Simulation summary

r2SCAN meta-GGA gives Al₂PdNi in P4/mmm, #123 a compression modulus of 174 GPa.
r2SCAN meta-GGA gives In₃Rh₄Ti in Im3̄m, #229 a shear modulus of elasticity of 35 GPa and a modulus of elasticity in tension of 99 GPa.
HSE06 hybrid DFT gives gadolinium tantalate in P2/c, #13 a calculated direct band gap of 6.10 eV and a calculated energy gap including spin-orbit interaction of 5.62 eV.
r2SCAN meta-GGA gives NiFe₄(115) in Fmmm, #69 a specific surface energy of 2.42 J/m^2.
G0W0@r²SCAN, before the exciton gives SnIn₂ZnO₆ in Ibca, #73 a calculated G0W0 band gap without excitonic effects of 3.04 eV.
r2SCAN meta-GGA gives AlFeSi(110) in I4mm, #107 a r2SCAN-calculated oxygen adsorption energy ΔE_O of -0.76 eV, a r2SCAN-calculated nitrogen adsorption energy ΔE_N of -0.22 eV and an E_ads(N) − E_ads(O) (r2SCAN) of 0.537 eV.
r²SCAN+rVV10 predicts that SnGa₄Sb₂Se in I4̄2m, #121 has a ρ of 5.43 g/cm³, an energy relative to the most stable decomposition products of 46 meV atom⁻¹ and an atomization energy per atom of 3.20 eV per atom.
r2SCAN meta-GGA gives Ir₇Ru₃(310) in C2/m, #12 a specific surface energy of 2.99 J/m^2.
r2SCAN meta-GGA predicts that Mn₄SiP in Pnma, #62 has a magnetization M of 1.86 μ_B/atom.
r2SCAN meta-GGA gives the (11-2) surface of Au2InAl in P21/m a specific surface energy of 0.72 J/m^2.
r2SCAN meta-GGA gives the (013) surface of W2Si in Fddd an E_vac − EF of 4.61 eV.
the study of a defect (r²SCAN, against HSE06's band edges) gives interstitial Zn in ZrSiO4 in I41/amd an energy of formation of the defect with the Fermi energy at the gap centre, in the growth limit that favours it of 2.40 eV and an energy to form the interstitial from its elemental reservoir at a mid-gap Fermi level of 2.40 eV.
r²SCAN+rVV10 predicts that Sm₂Se₂S in Cmcm, #63 (remark: 4f moments left out) has a magnetization M of 0.00 μ_B/atom.
r²SCAN+rVV10 predicts that InZnSbTe in R3m, #160 has a V/N of 31.7 Å³ per atom.
DFT (PBEsol) predicts that Pd₇LiAs₂ in I4/mmm, #139 has a ρ of 9.69 g/cm³, an energy relative to the most stable decomposition products of 74 meV atom⁻¹ and an electronic density of states at the Fermi level N(EF) of 0.39 per eV per atom.
r2SCAN meta-GGA predicts that O at an interstitial site in Ga₂CoHf₆ in P6̄2m, #189 has an interstitial oxygen binding energy of 4.95 eV and a relaxation volume Ω_rel of an interstitial oxygen atom of 7.2 Å^3.
r2SCAN meta-GGA predicts that InAsTe₃ in Cm, #8 has a magnetization M of 0.00 μ_B/atom.
HSE06 hybrid DFT gives Te₂Se in P6₃mc, #186 a calculated band gap Eg of 0.81 eV.
HSE06, as a correction to r²SCAN+rVV10 predicts that the (110) surface of BaTe2O6 in Cmcm has a HSE06 ionization potential of 6.48 eV and an EA (HSE06) of 2.98 eV.
r2SCAN meta-GGA gives WTiB in Cmcm, #63 an enthalpy of formation of -0.61 eV per atom.
r2SCAN meta-GGA predicts that Pd₁₂Zr₃Mg in P4/mmm, #123 has a shear modulus of elasticity of 79 GPa and a modulus of elasticity in tension of 204 GPa.
r2SCAN meta-GGA predicts that Ba₂PI in R3̄m, #166 has a ρ of 4.40 g/cm³, an energy relative to the most stable decomposition products of -89 meV atom⁻¹ and an atomization energy per atom of 3.89 eV per atom. Measurements on it find a density of 4.48 g/cm³ (anti-α-NaFeO2 type).
r2SCAN meta-GGA gives Al₅Mn₂Ti in I4/mmm, #139 an enthalpy of formation of -0.39 eV per atom.
r2SCAN meta-GGA gives the (20-21) surface of U2Al in P6/mmm an E_vac − EF of 3.39 eV.